{"compound": "single H atom adsorbed on clean InP(110)", "method": "r2SCAN+rVV10", "distance to the nearest P atom (at its lowest site) [Å]": 1.42, "height above the clean surface's outermost atom (at its lowest site) [Å]": 0.73, "Bader charge (at its lowest site) [e]": -0.49, "magnitude of its Hirshfeld spin moment (at its lowest site) [μB]": 0.00}